Simulation summary

Ca6HfO8 [Cmmm] was studied in HSE06, where its calculated E_gap equals 5.10 eV.